Computed values

Formula; Space group; Case; Method; Remark; Result
orthorhombic Y2MnGa8 intermetallic; Cmmm; -; PBEsol+DMFT; -; "largest paramagnetic-state d-shell local moment at long times 1.618 Bohr magnetons; largest instantaneous d-shell moment m_inst 2.402 Bohr magnetons"
TiGa13Al2As16; R3; -; PBEsol+DMFT; -; "largest paramagnetic-state d-shell local moment at long times 0.813 Bohr magnetons; largest instantaneous d-shell moment m_inst 1.629 Bohr magnetons"
stannite copper cadmium tin selenide; -; Sn-site Cr, 1/4 substitution; PBEsol+DMFT; -; "largest paramagnetic-state d-shell local moment at long times 3.242 Bohr magnetons; largest instantaneous d-shell moment m_inst 3.521 Bohr magnetons"
VMoO5; P4/n; -; PBEsol+DMFT; -; "largest paramagnetic-state d-shell local moment at long times 0.830 Bohr magnetons; largest instantaneous d-shell moment m_inst 1.592 Bohr magnetons"
tetragonal Fe2Co3Pt5 intermetallic; P4/mmm; (110) facet, 3.8-Å-thick slab; PBEsol+DMFT; -; "largest paramagnetic-state d-shell local moment at long times 2.919 Bohr magnetons; largest instantaneous d-shell moment m_inst 3.053 Bohr magnetons"
tetragonal HfTi2In intermetallic; P4/mmm; -; PBEsol+DMFT; -; "largest paramagnetic-state d-shell local moment at long times 0.279 Bohr magnetons; largest instantaneous d-shell moment m_inst 1.677 Bohr magnetons; quasiparticle mass enhancement 1.231"
trigonal sodium silver manganese telluride NaAgMnTe2; P3m1; Te-site As (next to 1 Ag and 3 Mn), 1/12 substitution; PBEsol+DMFT; not the ground state; "largest paramagnetic-state d-shell local moment at long times 4.803 Bohr magnetons; largest instantaneous d-shell moment m_inst 4.824 Bohr magnetons"
trigonal Pt2Se3Te3Ti; P3m1; neutral antisite Ti on the Te sublattice (site 3 of 3), calculated in a cell of 36 atoms; PBEsol+DMFT; -; "largest paramagnetic-state d-shell local moment at long times 0.355 Bohr magnetons; largest instantaneous d-shell moment m_inst 1.487 Bohr magnetons"
K2Cu3Se4O12; P-1; neutral Cu vacancy (site 1 of 2), 42-atom cell; PBEsol+DMFT; -; "largest paramagnetic-state d-shell local moment at long times 0.895 Bohr magnetons; largest instantaneous d-shell moment m_inst 0.977 Bohr magnetons"
trigonal Sc3RuPt2 intermetallic; P-3m1; -; PBEsol+DMFT; -; "largest paramagnetic-state d-shell local moment at long times 0.117 Bohr magnetons; largest instantaneous d-shell moment m_inst 1.439 Bohr magnetons; quasiparticle mass enhancement 1.049"
La2RhNiB2N2; P-4m2; -; PBEsol+DMFT; -; "largest paramagnetic-state d-shell local moment at long times 0.032 Bohr magnetons; largest instantaneous d-shell moment m_inst 1.222 Bohr magnetons"
LiMgPdSn-type CoCrFeGe; -; (110) facet, 6.0-Å-thick slab; PBEsol+DMFT; -; "largest paramagnetic-state d-shell local moment at long times 3.253 Bohr magnetons; largest instantaneous d-shell moment m_inst 3.561 Bohr magnetons"
orthorhombic MoCoNi2 intermetallic; Cmcm; -; PBEsol+DMFT; -; "largest paramagnetic-state d-shell local moment at long times 0.170 Bohr magnetons; largest instantaneous d-shell moment m_inst 1.780 Bohr magnetons; quasiparticle mass enhancement 1.368"
alpha-Na2Cr2O7; P-1; Cl substituting for O (site 1 of 7), 1 in 28; PBEsol+DMFT; -; "largest paramagnetic-state d-shell local moment at long times 0.931 Bohr magnetons; largest instantaneous d-shell moment m_inst 1.792 Bohr magnetons"
cubic Zr6PdIn intermetallic; Pm-3; In-site Zn, 1/4 substitution; PBEsol+DMFT; -; "largest paramagnetic-state d-shell local moment at long times 0.016 Bohr magnetons; largest instantaneous d-shell moment m_inst 0.831 Bohr magnetons"
tetragonal calcium cobalt nickel oxide Ca2CoNiO2; I-42m; -; PBEsol+DMFT; -; "largest paramagnetic-state d-shell local moment at long times 1.153 Bohr magnetons; largest instantaneous d-shell moment m_inst 1.474 Bohr magnetons"
orthorhombic yttrium cobalt nickel arsenide Y2CoNi3As4; C222; As-site Sn (site 3 of 3), 1/12 substitution; PBEsol+DMFT; -; "largest paramagnetic-state d-shell local moment at long times 0.625 Bohr magnetons; largest instantaneous d-shell moment m_inst 1.500 Bohr magnetons"
Hf3TiN4; C2/m; O substituting for N (site 1 of 5), 1 in 24; PBEsol+DMFT; -; "largest paramagnetic-state d-shell local moment at long times 0.213 Bohr magnetons; largest instantaneous d-shell moment m_inst 1.480 Bohr magnetons"
monoclinic calcium titanium fluoride CaTiF5; C2/c; -; PBEsol+DMFT; -; "largest paramagnetic-state d-shell local moment at long times 0.988 Bohr magnetons; largest instantaneous d-shell moment m_inst 1.221 Bohr magnetons"
CrB4; Pnnm; (001) surface, 7.1 Å film; PBEsol+DMFT; -; "largest paramagnetic-state d-shell local moment at long times 0.957 Bohr magnetons; largest instantaneous d-shell moment m_inst 2.062 Bohr magnetons"
rhombohedral barium lanthanum ruthenium oxide Ba2LaRuO6; R-3; -; PBEsol+DMFT; not the ground state; "largest paramagnetic-state d-shell local moment at long times 2.409 Bohr magnetons; largest instantaneous d-shell moment m_inst 2.719 Bohr magnetons"
trigonal titanium tantalum aluminum carbide Ti5TaAl2C4; P-3m1; -; PBEsol+DMFT; -; "largest paramagnetic-state d-shell local moment at long times 0.064 Bohr magnetons; largest instantaneous d-shell moment m_inst 1.542 Bohr magnetons"
orthorhombic Ni3Sn2In intermetallic; Cmcm; -; PBEsol+DMFT; -; "largest paramagnetic-state d-shell local moment at long times 0.050 Bohr magnetons; largest instantaneous d-shell moment m_inst 0.968 Bohr magnetons; quasiparticle mass enhancement 1.206"
monoclinic FeCoNi4 intermetallic; Pm; -; PBEsol+DMFT; -; "largest paramagnetic-state d-shell local moment at long times 2.380 Bohr magnetons; largest instantaneous d-shell moment m_inst 2.660 Bohr magnetons"